Calculated properties

With RPBE on rescaled r2SCAN geometries, we obtain for an oxygen interstitial in orthorhombic NiSi (Pnma) (alternative low-energy O site with 3 Si neighbours, off-lattice Ni relaxation, 1.17 Å from the closest ideal Ni position) (remark: not checked against measurements) a ΔE without ZPE vs. the lowest-energy r2SCAN site (O next to 1 Si and 3 Ni) of -0.08 eV.

Calculations on interstitial He in Ta2N (P-31m) (another low site, He next to 4 Ta and 3 N, 1.44 Å from the nearest ideal Ta site) with RPBE on rescaled r2SCAN geometries (remark: not checked against measurements) yield a ΔE without ZPE vs. the lowest-energy r2SCAN site (He next to 3 Ta and 3 N) of 0.20 eV.

With RPBE on rescaled r2SCAN geometries, we obtain for a carbon interstitial in orthorhombic MoN (Pnma) (another low-lying site, C displaces N and occupies its site, adjacent to 6 Mo (host N off the lattice sites), 0.07 Å from the nearest ideal N site) (remark: not checked against measurements) a relative energy above the r2SCAN lowest-energy site, where C has 6 Mo nearest neighbors and host N atoms are relaxed off their lattice sites, no ZPE of 0.03 eV.

Calculations on a chlorine interstitial in hexagonal NbB2 (P6/mmm) (alternative low-energy site, Cl coordinated by 2 B, 1.11 Å from the nearest ideal B position) with r2SCAN+rVV10 on rescaled r2SCAN geometries (remark: not checked against measurements; the real crystal is probably full of vacancies, unlike this ideal one; the small cell strains the interstitial, raising its energy) yield an energy relative to the most stable r2SCAN site (Cl with 1 B neighbors) excluding zero-point energy of 0.27 eV.

Calculations on interstitial Cl in Ta2C (P-3m1) (another low site, Cl takes a site of C and pushes that atom out, Cl next to 6 Ta, host C displaced off the lattice sites, 0.01 Å from the nearest ideal C site) with PBEsol on rescaled r2SCAN geometries (remark: not checked against measurements; the lowest interstitial has a host atom off its site, which may take a high barrier to reach) yield a relative energy above the r2SCAN lowest-energy site, where Cl has 6 Ta nearest neighbors and host C atoms are relaxed off their lattice sites, no ZPE of -0.11 eV.

With DFT-r2SCAN, we obtain for a bromine interstitial in cubic Cu (Fm-3m) (alternative low-energy site, Br coordinated by 7 Cu, 1.57 Å from the nearest ideal Cu position) (remark: not checked against measurements; the small cell strains the interstitial, raising its energy) an energy relative to r2SCAN's most stable site (Br next to 6 Cu, host Cu displaced off the lattice sites), without zero-point energy of 0.07 eV.